{"formula": "hexagonal InTi4N2S", "sg": "P-6m2", "xc": "PET-OMat-S (machine-learned potential)", "ΔH_f [eV per atom]": -1.36}
{"formula": "orthorhombic PtRu4", "sg": "Immm", "xc": "PET-OMat-S (machine-learned potential)", "ΔH_f [eV per atom]": 0.05}
{"formula": "rhombohedral AuScTe2", "sg": "R-3m", "xc": "PET-OMat-S (machine-learned potential)", "ΔH_f [eV per atom]": -0.58}
{"formula": "rhombohedral Zn2Mn3Y3N2", "sg": "R-3m", "xc": "HSE", "ΔH_f [eV per atom]": -0.46}